With DFT (r2SCAN), we obtain for MgPd5As (magnesium palladium arsenide) (space group P4/mmm, No. 123) a mean Bader basin volume (Mg) of 5.5 Å³, a mean Bader basin volume (Pd) of 18.1 Å³ and a mean Bader basin volume (As) of 14.0 Å³. Calculations on Nb3GeB (space group Cmcm, No. 63) with DFT (r2SCAN) yield a mean Bader basin volume (Nb) of 14.9 Å³, a mean Bader basin volume (Ge) of 19.4 Å³ and a mean Bader basin volume (B) of 12.2 Å³. With DFT (r2SCAN), we obtain for Rh4BeSi2 (rhodium beryllium silicide) (space group P4/mmm, No. 123) a mean Bader basin volume (Rh) of 17.2 Å³, a mean Bader basin volume (Be) of 2.1 Å³ and a mean Bader basin volume (Si) of 9.2 Å³. Calculations on LaBiO2S (space group P3m1) with DFT (r2SCAN) yield a mean Bader basin volume (La) of 19.4 Å³, a mean Bader basin volume (Bi) of 19.4 Å³, a mean Bader basin volume (O) of 14.7 Å³ and a mean Bader basin volume (S) of 27.9 Å³. Calculations on NbGaSb (space group P4/nmm) with DFT (r2SCAN) yield a mean Bader basin volume (Nb) of 15.9 Å³, a mean Bader basin volume (Ga) of 17.4 Å³ and a mean Bader basin volume (Sb) of 24.6 Å³. With r²SCAN+U, we obtain for Cu3Cr(PO4)4 (space group Pm, No. 6) a mean Bader basin volume (Cu) of 9.8 Å³, a mean Bader basin volume (Cr) of 7.5 Å³, a mean Bader basin volume (P) of 2.8 Å³ and a mean Bader basin volume (O) of 14.6 Å³. With r²SCAN+rVV10, we obtain for Ca4BiAsI2 (space group P2/m) a mean Bader basin volume (Ca) of 15.5 Å³, a mean Bader basin volume (Bi) of 52.8 Å³, a mean Bader basin volume (As) of 45.1 Å³ and a mean Bader basin volume (I) of 51.2 Å³. Calculations on RbMgVCl6 (rubidium magnesium vanadium chloride) (space group C2, No. 5) with r²SCAN+U+rVV10 yield a mean Bader basin volume (Rb) of 28.5 Å³, a mean Bader basin volume (Mg) of 5.4 Å³, a mean Bader basin volume (V) of 9.3 Å³ and a mean Bader basin volume (Cl) of 31.5 Å³. With r²SCAN+U, we obtain for GaCrMoO6 (gallium chromium molybdenum oxide) (space group P4_2nm, No. 102) a mean Bader basin volume (Ga) of 6.9 Å³, a mean Bader basin volume (Cr) of 7.6 Å³, a mean Bader basin volume (Mo) of 8.3 Å³ and a mean Bader basin volume (O) of 11.7 Å³. Calculations on Ni5GaSi (nickel gallium silicide) (space group P4/mmm, No. 123) with DFT (r2SCAN) yield a mean Bader basin volume (Ni) of 11.8 Å³, a mean Bader basin volume (Ga) of 11.3 Å³ and a mean Bader basin volume (Si) of 10.4 Å³. With r²SCAN+rVV10, we obtain for NpSe4Cl6 (space group P-1, No. 2) a mean Bader basin volume (Np) of 18.2 Å³, a mean Bader basin volume (Se) of 26.2 Å³ and a mean Bader basin volume (Cl) of 31.9 Å³. Calculations on intermetallic TaNi4Ga (space group C2/m, No. 12) with DFT (r2SCAN) yield a mean Bader basin volume (Ta) of 12.9 Å³, a mean Bader basin volume (Ni) of 11.9 Å³ and a mean Bader basin volume (Ga) of 12.0 Å³. Calculations on Fe6Ge2Si (space group P-62m, No. 189) with DFT (r2SCAN) yield a mean Bader basin volume (Fe) of 11.3 Å³, a mean Bader basin volume (Ge) of 14.9 Å³ and a mean Bader basin volume (Si) of 11.5 Å³. With DFT (r2SCAN), we obtain for intermetallic V2MoCr2 (space group R-3m, No. 166) a mean Bader basin volume (V) of 11.0 Å³, a mean Bader basin volume (Mo) of 17.2 Å³ and a mean Bader basin volume (Cr) of 12.7 Å³. Calculations on intermetallic EuIn4 (space group C2/m, No. 12) with DFT (r2SCAN) yield a mean Bader basin volume (Eu) of 23.0 Å³ and a mean Bader basin volume (In) of 29.0 Å³. Calculations on ScNbIr2Sb2 (space group Pmn21) with DFT (r2SCAN) yield a mean Bader basin volume (Sc) of 11.0 Å³, a mean Bader basin volume (Nb) of 14.7 Å³, a mean Bader basin volume (Ir) of 24.6 Å³ and a mean Bader basin volume (Sb) of 23.6 Å³. Calculations on C8H7Br2NO (space group P2_1/c, No. 14) with r²SCAN+rVV10 yield a mean Bader basin volume (C) of 9.6 Å³, a mean Bader basin volume (H) of 5.4 Å³, a mean Bader basin volume (O) of 16.9 Å³, a mean Bader basin volume (N) of 15.5 Å³ and a mean Bader basin volume (Br) of 33.2 Å³. Calculations on FeZr2F11 (iron zirconium fluoride) (space group Ibam, No. 72) with r²SCAN+U yield a mean Bader basin volume (Fe) of 7.8 Å³, a mean Bader basin volume (Zr) of 9.8 Å³ and a mean Bader basin volume (F) of 14.3 Å³. Calculations on Li2ZrBr6 (lithium zirconium bromide) (space group P-31m, No. 162) with r²SCAN+rVV10 yield a mean Bader basin volume (Li) of 3.8 Å³, a mean Bader basin volume (Zr) of 12.6 Å³ and a mean Bader basin volume (Br) of 36.4 Å³. With DFT (r2SCAN), we obtain for intermetallic EuZn5 (space group P6/mmm, No. 191) a mean Bader basin volume (Eu) of 20.1 Å³ and a mean Bader basin volume (Zn) of 17.0 Å³. With DFT (r2SCAN), we obtain for Ba2Sr3Si4 (barium strontium silicide) (space group P2_1/c, No. 14) a mean Bader basin volume (Ba) of 31.7 Å³, a mean Bader basin volume (Sr) of 22.1 Å³ and a mean Bader basin volume (Si) of 40.9 Å³. With DFT (r2SCAN), we obtain for tantalum pentoxide (space group C2, No. 5) a mean Bader basin volume (Ta) of 9.9 Å³ and a mean Bader basin volume (O) of 11.8 Å³. Calculations on ZrPdAuAl (space group P63mc) with DFT (r2SCAN) yield a mean Bader basin volume (Zr) of 14.1 Å³, a mean Bader basin volume (Pd) of 22.4 Å³, a mean Bader basin volume (Au) of 25.7 Å³ and a mean Bader basin volume (Al) of 8.6 Å³. Calculations on AlB2-type tantalum diboride with DFT (r2SCAN) yield a mean Bader basin volume (Ta) of 11.3 Å³ and a mean Bader basin volume (B) of 8.0 Å³.